{"formula": "V_O–S complex near the a-HfO2/a-In3GaZn2O8 interface", "case": "at a depth of 0.5 Å in amorphous In3GaZn2O8 from interface 1", "xc": "HSE06", "remark": "one site in one model; the glass itself may hold the carrier; includes a wider rearrangement of the stack; this method missed its lab check", "(+6/0) charge transition level above the a-In3GaZn2O8 VBM [eV]": 1.58}
{"formula": "aluminum on the indium site near the interface of a-Al2O3 on a-In3GaZn2O8", "case": "a-In3GaZn2O8 side, 2.3 Å from interface 1, site with 5 O nearest neighbors", "xc": "HISS", "remark": "one site in one model; a metastable level in HSE06; involves a charge at which the stack's own anions bond to each other; the same calculation in HSE06 missed its lab check", "(+2/+1) charge transition level above the a-In3GaZn2O8 VBM [eV]": 1.73}